Computed values

Q: What does HSE06 give for a (100)-oriented NiCoZr4 surface (#97) (6.3 Å thick) (remark: doubtful: it includes the strain energy of another functional's geometry)?
A: The surface energy is 1.94 J/m2.

Q: What does PBEsol give for a (010)-oriented Hf5ScC6 surface (#12) (14.7 Å thick)?
A: The surface energy is 3.78 J/m2.

Task: estimate the SCAN result for the (110) surface of Sr2Sc2O5 (C2/m) (7.7 Å film) (remark: doubtful: it includes the strain energy of another functional's geometry).
Answer: surface energy 1.15 J/m2

Task: estimate the PBEsol result for the (11-20) surface of BaYPt2P2 (P-3m1) (8.2 Å film).
Answer: surface energy 1.24 J/m2

Task: estimate the r2SCAN result for the (001) surface of MgCuP (P4/nmm) (18.3 Å film).
Answer: surface energy 0.83 J/m2

Task: estimate the EAM (force field) result for the (001) surface of Ti5Co6Cu (Immm) (12.1 Å film).
Answer: surface energy 1.77 J/m2

Q: What does PBEsol give for a (110)-oriented ZrNH surface (#216) (7.0 Å thick)?
A: The surface energy is 1.40 J/m2.

Q: What does HSE12s give for a (010)-oriented Cu2Sr3Ge3 surface (#63) (11.4 Å thick) (remark: doubtful: it includes the strain energy of another functional's geometry)?
A: The surface energy is 0.81 J/m2.

Q: What does HISS give for a (110)-oriented PbYb surface (#123) (7.5 Å thick) (remark: doubtful: it includes the strain energy of another functional's geometry)?
A: The surface energy is 0.57 J/m2.

Task: estimate the HISS result for a (100)-oriented Sn4FeMn surface (#97) (12.9 Å thick) (remark: doubtful: it includes the strain energy of another functional's geometry).
Answer: surface energy 0.81 J/m2

Task: estimate the PBEsol result for a (111)-oriented Co3Cr surface (#221) (4.0 Å thick) (remark: doubtful).
Answer: surface energy 2.69 J/m2

Task: estimate the r²SCAN+SOC result for a (001)-oriented Cu4Au4Ge surface (#139) (5.7 Å thick) (remark: doubtful: it includes the strain energy of another functional's geometry).
Answer: surface energy 1.11 J/m2

Task: estimate the HSE06 result for a (0001)-oriented RbFr2Sb surface (#194) (12.0 Å thick).
Answer: surface energy 0.10 J/m2

Task: estimate the MACE-MPA-0+D3(BJ) (machine-learned potential) result for a (010)-oriented HgBa2AsSb surface (#11) (9.4 Å thick).
Answer: surface energy 0.75 J/m2

Q: What does MS-PBEl give for a (10-10)-oriented NiAs-type cobalt monosulfide surface (#194) (5.7 Å thick) (remark: doubtful: it includes the strain energy of another functional's geometry)?
A: The surface energy is 0.53 J/m2.

Task: estimate the r2SCAN result for a (001)-oriented La2Sb surface (#62) (10.5 Å thick).
Answer: surface energy 0.84 J/m2

Task: estimate the optB88-vdW result for a (001)-oriented W2VSi6 surface (#21) (19.3 Å thick) (remark: doubtful: it includes the strain energy of another functional's geometry).
Answer: surface energy 2.16 J/m2

Task: estimate the PBEsol result for a (100)-oriented CdCs2AsH surface (#11) (21.7 Å thick).
Answer: surface energy 0.10 J/m2

Q: What does r2SCAN give for a (101)-oriented ZnCu2Br4 surface (#121) (14.9 Å thick)?
A: The surface energy is 0.12 J/m2.

Q: What does SOGGA give for a (010)-oriented Sc5Sb4Se surface (#71) (8.6 Å thick) (remark: doubtful: it includes the strain energy of another functional's geometry)?
A: The surface energy is 0.68 J/m2.

Task: estimate the AM05 result for a (010)-oriented BiAgSr surface (#62) (9.9 Å thick) (remark: doubtful: it includes the strain energy of another functional's geometry).
Answer: surface energy 0.70 J/m2

Q: What does HSE06 give for a (100)-oriented Al2Pd8Sb surface (#12) (19.8 Å thick) (remark: doubtful: it includes the strain energy of another functional's geometry)?
A: The surface energy is 1.59 J/m2.

Task: estimate the PBEsol result for a (100)-oriented In3PtBa surface (#129) (4.8 Å thick).
Answer: surface energy 0.71 J/m2

Task: estimate the HSE06 result for a (010)-oriented NiPtCo4Fe4 surface (#38) (7.2 Å thick) (remark: doubtful: it includes the strain energy of another functional's geometry).
Answer: surface energy 1.86 J/m2